LAK on r2SCAN geometries gives a Zn atom (bonded to 4 O; 3.72 Å from the defect) at an O vacancy with two H 4.3 Å away (charge 0; as two H on metals; the missing O was bonded to 4 In; the metals nearest to the vacant site are In at 2.2 Å, In at 2.7 Å, In at 2.7 Å, In at 2.9 Å and Zn at 3.0 Å) in In-Zn-O in the amorphous phase (In:Zn at. ratio 1:2) (remark: such values missed their lab check; a learned potential made the glass; includes a lasting rearrangement of the glass) a quadrupole coupling C_Q of ⁶⁷Zn of 11.1 MHz. r2SCAN gives a Zn atom (bonded to 4 O; 3.25 Å from the defect) at an O vacancy with one H 2.6 Å away (charge +1; as H on metal; the missing O was bonded to 1 In and 3 Zn; the metals nearest to the vacant site are Zn at 2.4 Å, Zn at 2.6 Å, Zn at 2.7 Å, In at 2.9 Å and Zn at 3.1 Å) in In-Zn-O in the amorphous phase (In:Zn at. ratio 1:5) (remark: such values missed their lab check; a learned potential made the glass; includes a lasting rearrangement of the glass) a quadrupole coupling C_Q of ⁶⁷Zn of 26.1 MHz and a field-gradient asymmetry η of 0.51. LAK on r2SCAN geometries predicts that a Zn atom (with a share of the trapped electrons; neighbours O at 1.93 and 1.98 Å; nearest metal Zn at 2.47 Å; 1.63 Å from the defect) at an O vacancy with one H 4.2 Å away (charge -1; as H on metal; the missing O was bonded to 1 Ga and 3 Zn; the metals nearest to the vacant site are Zn at 1.4 Å, Zn at 1.4 Å, Zn at 1.6 Å, Zn at 3.4 Å and Zn at 3.4 Å) in amorphous In-Ga-Zn oxide (In:Ga:Zn = 1:3:6) (remark: such values missed their lab check; a learned potential made the glass; metals trap two of the electrons, and in HSE06 such forms are almost never as stable as charge +1) has a quadrupole coupling C_Q of ⁶⁷Zn of 45.3 MHz and a field-gradient asymmetry η of 0.35. HSE06 on r2SCAN geometries predicts that a Zn atom (bonded to 3 O; to 4 O without the defect; 2.55 Å from the defect) at an O vacancy (charge +2; the missing O was bonded to 4 Zn; nearest metals Zn at 2.1 Å, Zn at 2.6 Å, Zn at 2.7 Å, Zn at 2.8 Å and Zn at 3.4 Å) in Ga-Zn-O in the amorphous phase (Ga:Zn at. ratio 1:5) (remark: such values missed their lab check; a learned potential made the glass) has a quadrupole coupling C_Q of ⁶⁷Zn of 48.8 MHz. r2SCAN predicts that a Zn atom (neighbours O at 1.91, 1.93, 1.99 and 2.01 Å; nearest metal Zn at 2.95 Å; 3.49 Å from the defect) at an O vacancy (charge +2; the missing O was bonded to 2 In and 2 Zn; nearest metals Zn at 1.8 Å, In at 2.6 Å, Zn at 2.6 Å, In at 2.7 Å and In at 3.4 Å) in non-crystalline In–Ga–Zn oxide with [In]:[Ga]:[Zn] = 2:1:3 (remark: such values missed their lab check; a learned potential made the glass; includes a lasting rearrangement of the glass) has a quadrupole coupling C_Q of ⁶⁷Zn of -21.4 MHz and a field-gradient asymmetry η of 0.31. HSE06 on r2SCAN geometries gives a Zn atom (bonded to 3 O; to 4 O without the defect; 1.53 Å from the defect) at an O vacancy (charge 0; the missing O was bonded to 1 In and 3 Zn; nearest metals Zn at 1.5 Å, Zn at 1.5 Å, In at 2.1 Å, Zn at 2.5 Å and Zn at 3.0 Å) in amorphous In-Zn oxide (In:Zn = 1:3) (remark: such values missed their lab check; a learned potential made the glass; it may ionize in a larger cell; the sign means little, as η is near 1) a quadrupole coupling C_Q of ⁶⁷Zn of 13.5 MHz. LAK on r2SCAN geometries gives a Zn atom (bonded to 5 O; 3.20 Å from the defect) at interstitial H (charge -1; as a hydroxyl; nearest metals Zn at 2.4 Å, Zn at 2.5 Å, Ga at 2.6 Å, Zn at 2.7 Å and Ga at 3.2 Å) in amorphous Ga-Zn oxide (Ga:Zn = 1:2) (remark: such values missed their lab check; a learned potential made the glass; the structure isn't a minimum in HSE06; metals trap two of the electrons, and in HSE06 such forms are almost never as stable as charge +1; includes a lasting rearrangement of the glass) a quadrupole coupling C_Q of ⁶⁷Zn of 10.8 MHz.